Computed values

We ran PBE+D3(BJ) on As2Sb2Se3Te3 (Cm, no. 8) and found that its As-site bond length averaged over the 6 nearest neighbours is 2.866 Å.
When AsTaBr8 (P2/m) is calculated with PBE+D3(BJ), the As-site bond length averaged over the 6 nearest neighbours is 2.696 Å.
When Ti5SnAs6 (C2/m, no. 12) is calculated with PBE, the As-site bond length averaged over the 6 nearest neighbours is 2.661 Å.
We ran PBE+D3(BJ) on AsSbSeTe2 (Cm, no. 8) and found that its As-site bond length averaged over the 6 nearest neighbours is 2.874 Å.
We ran PBE on Ge2As2STe4 (Cm, no. 8) and found that its As-site bond length averaged over the 6 nearest neighbours is 2.968 Å.
When Mn2Rh2SbAs3 (Pm, no. 6) is calculated with PBE, the As-site bond length averaged over the 6 nearest neighbours is 2.521 Å.
When AsNbS4 (Cm) is calculated with r2SCAN+D3(BJ), the As-site bond length averaged over the 6 nearest neighbours is 2.616 Å.
When As2Sb2SeTe5 (Pm, no. 6) is calculated with PBE, the As-site bond length averaged over the 6 nearest neighbours is 2.916 Å.